TlCdSbS3 in Pmn21
functional: r2SCAN
net spin moment: 0.00 μB per atom

bismuth iron chromium oxide in P21
functional: r2SCAN+U
net spin moment: 0.00 μB per atom